Simulation summary

At the r2SCAN-D4//ωB97X-D3(BJ) level, the gas-phase dissociative ionization e⁻ + SnH2(iPr) → SnH(iPr) + H⁺ + 2 e⁻ (remark: not checked against measurements) shows a thermochemical threshold at 0 K of 15.76 eV.

According to ωB97M-V//ωB97X-D3(BJ), the gas-phase dissociative electron attachment e⁻ + VO(OMe)2 → VO(OMe)⁻ + OCH3 (remark: not checked against measurements; unsure, as CCSD(T) disagrees) has a thermochemical threshold at 0 K of 2.87 eV.

At the PBE0-D3(BJ)//ωB97X-D3(BJ) level, the gas-phase dissociative ionization e⁻ + Sn(NEtMe)4 → Sn(NEtMe)3 + NEtMe⁺ (rearranged) + 2 e⁻ (remark: not checked against measurements) shows a thermochemical threshold at 0 K of 7.48 eV.

At the ωB97M-V//ωB97X-D3(BJ) level, dissociative electron ionisation of an isolated SnCl$_{3}$Br molecule into SnCl$_{3}$⁺, atomic bromine and 2 outgoing electrons (remark: not checked against measurements) shows a thermochemical threshold at 0 K of 11.62 eV.

According to r2SCAN-D4//ωB97X-D3(BJ), the gas-phase dissociative ionization e⁻ + HfCl2(NEt2) → HfCl2 + NEt2⁺ (rearranged) + 2 e⁻ (remark: not checked against measurements) has a thermochemical threshold at 0 K of 9.38 eV.

At the B2GP-PLYP-D3(BJ)//ωB97X-D3(BJ) level, dissociative electron ionisation of an isolated PO(OH)$_{2}$ molecule into P(OH)$_{2}$⁺, atomic oxygen and 2 outgoing electrons (remark: not checked against measurements) shows a thermochemical threshold at 0 K of 12.47 eV.

At the PBE0-D3(BJ)//ωB97X-D3(BJ) level, the gas-phase dissociative ionization e⁻ + HfBr(NMe2) → Hf(NMe2)⁺ + Br + 2 e⁻ (remark: not checked against measurements; the spin-orbit correction may lower a closed shell slightly too much) shows a thermochemical threshold at 0 K of 10.45 eV.

According to CCSD(T)//ωB97X-D3(BJ), the gas-phase dissociative ionization e⁻ + 1,3-C4H6 → CH2CHCHCH + H⁺ + 2 e⁻ (parent molecule: 1,3-butadiene) has a thermochemical threshold at 0 K of 18.36 eV.

According to ωB97M-V//ωB97X-D3(BJ), the gas-phase dissociative electron attachment e⁻ + GeMe3(OSiH3) → GeMe3⁻ + SiH3O (remark: not checked against measurements) has a thermochemical threshold at 0 K of 3.57 eV.

At the ωB97M-V//ωB97X-D3(BJ) level, the gas-phase dissociative electron attachment e⁻ + ZnMe2(SMe2) → ZnMe(SMe2)⁻ (as loosely held pieces) + CH3 (remark: not checked against measurements) shows a thermochemical threshold at 0 K of 2.35 eV.

According to B2GP-PLYP-D3(BJ)//ωB97X-D3(BJ), the reaction BiI$_{2}$(g) + e⁻ → BiI⁺(g) + I⁻(g) + e⁻ (remark: not checked against measurements) has a thermochemical threshold at 0 K of 6.59 eV.

At the ωB97M-V//ωB97X-D3(BJ) level, the gas-phase dissociative electron attachment e⁻ + ZrCl3(OMe) → ZrCl3⁻ + OCH3 (remark: not checked against measurements; a ground state's spin is unsure) shows a thermochemical threshold at 0 K of 3.52 eV.

At the B2GP-PLYP-D3(BJ)//ωB97X-D3(BJ) level, the electron-induced loss of a singly charged hydrogen cation from gas-phase CH$_{2}$(SiH$_{3}$)$_{2}$ leaving neutral SiH$_{3}$CH$_{2}$SiH$_{2}$ and 2 free electrons (parent molecule: 1,3-disilapropane) (remark: not checked against measurements) shows a thermochemical threshold at 0 K of 17.39 eV.

At the ωB97M-V//ωB97X-D3(BJ) level, FeF$_{2}$(CO)$_{2}$⁻ formation from gaseous FeF$_{2}$(CO)$_{3}$ by electron-induced dipolar dissociation with loss of CO⁺ (remark: not checked against measurements; a ground state's spin is unsure; spin-contaminated) shows a thermochemical threshold at 0 K of 12.80 eV.

At the B2GP-PLYP-D3(BJ)//ωB97X-D3(BJ) level, the gas-phase dissociative ionization e⁻ + TiCl4(NMe3) → TiCl4⁺ + NMe3 + 2 e⁻ (remark: not checked against measurements) shows a thermochemical threshold at 0 K of 12.08 eV.

At the CCSD(T)//ωB97X-D3(BJ) level, dissociative ionization of gaseous SeH(SH) to SeH⁺ + SH + 2e⁻ by electron impact (remark: not checked against measurements) shows a thermochemical threshold at 0 K of 12.04 eV.

According to r2SCAN-D4//ωB97X-D3(BJ), the gas-phase ion-pair formation e⁻ + AcOnBu → CH3CH2CH2CH2O⁻ + CH3CO⁺ + e⁻ (parent molecule: butyl acetate) (remark: not checked against measurements) has a thermochemical threshold at 0 K of 9.45 eV.

At the r2SCAN-D4//ωB97X-D3(BJ) level, the reaction HfOI$_{2}$(g) + e⁻ → HfI$_{2}$⁺(g) + O⁻(g) + e⁻ (remark: not checked against measurements) shows a thermochemical threshold at 0 K of 13.24 eV.

According to B2GP-PLYP-D3(BJ)//ωB97X-D3(BJ), the gas-phase dissociative electron attachment e⁻ + GaEt → Ga + C2H5⁻ (remark: not checked against measurements) has a thermochemical threshold at 0 K of 2.74 eV.

At the B2GP-PLYP-D3(BJ)//ωB97X-D3(BJ) level, the gas-phase electron-impact dissociative ionization TeH + e⁻ → Te⁺ + H + 2e⁻ (remark: not checked against measurements) shows a thermochemical threshold at 0 K of 11.53 eV.

At the r2SCAN-D4//ωB97X-D3(BJ) level, the gas-phase ion-pair formation e⁻ + Nb(NtBu)(OH)3 → Nb(OH)3⁻ + NtBu⁺ (rearranged) + e⁻ (remark: not checked against measurements) shows a thermochemical threshold at 0 K of 11.20 eV.

According to r2SCAN-D4//ωB97X-D3(BJ), MoF$_{2}$⁻ formation by electron attachment to gas-phase MoSF$_{2}$ with loss of a neutral sulfur atom (remark: not checked against measurements; a ground state's spin is unsure) has a thermochemical threshold at 0 K of 3.51 eV.

According to ωB97M-V//ωB97X-D3(BJ), the gas-phase dissociative ionization e⁻ + SiCl4(PMe3) → SiCl4 + PMe3⁺ + 2 e⁻ (remark: not checked against measurements) has a thermochemical threshold at 0 K of 7.93 eV.

At the B2GP-PLYP-D3(BJ)//ωB97X-D3(BJ) level, the gas-phase dissociative ionization e⁻ + Mo(O)MeCl → MoOCl + CH3⁺ + 2 e⁻ (remark: not checked against measurements) shows a thermochemical threshold at 0 K of 12.57 eV.

According to PBE0-D3(BJ)//ωB97X-D3(BJ), the reaction YOBr(g) + e⁻ → YBr⁺(g) + O⁻(g) + e⁻ (remark: not checked against measurements) has a thermochemical threshold at 0 K of 11.70 eV.

At the r2SCAN-D4//ωB97X-D3(BJ) level, dissociative ionization of gaseous CuCl(NH$_{2}$) to CuCl⁺ + NH$_{2}$ + 2e⁻ by electron impact (remark: not checked against measurements; the double hybrid and the other functionals disagree) shows a thermochemical threshold at 0 K of 12.64 eV.

According to ωB97M-V//ωB97X-D3(BJ), the gas-phase dissociative electron attachment e⁻ + InMe(OMe) → InMe + OCH3⁻ (remark: not checked against measurements) has a thermochemical threshold at 0 K of 0.33 eV.

At the PBE0-D3(BJ)//ωB97X-D3(BJ) level, the gas-phase ion-pair formation e⁻ + WF5(SH) → WF4(SH)⁺ + F⁻ + e⁻ (remark: not checked against measurements) shows a thermochemical threshold at 0 K of 9.67 eV.

At the ωB97M-V//ωB97X-D3(BJ) level, the gas-phase dissociative electron attachment e⁻ + Co(C2Me2)(CO)(NO) → Co(C2Me2)(CO)⁻ + NO (C2Me2: 2-butyne) (remark: not checked against measurements; spin-contaminated; a ground state's spin is unsure) shows a thermochemical threshold at 0 K of 1.21 eV.

At the ωB97M-V//ωB97X-D3(BJ) level, the gas-phase dissociative ionization e⁻ + Si(NH2)(OMe)2 → Si(NH2)(OMe)⁺ + OCH3 + 2 e⁻ (remark: not checked against measurements) shows a thermochemical threshold at 0 K of 10.97 eV.

At the PBE0-D3(BJ)//ωB97X-D3(BJ) level, the gas-phase dissociative ionization e⁻ + Hf(NHMe)4 → Hf(NHMe)3 + NHMe⁺ (rearranged) + 2 e⁻ (remark: not checked against measurements) shows a thermochemical threshold at 0 K of 10.18 eV.

According to CCSD(T)//ωB97X-D3(BJ), the gas-phase dipolar dissociation e⁻ + Cu(CO)3 → Cu(CO)2⁻ + CO⁺ + e⁻ (remark: not checked against measurements) has a thermochemical threshold at 0 K of 14.04 eV.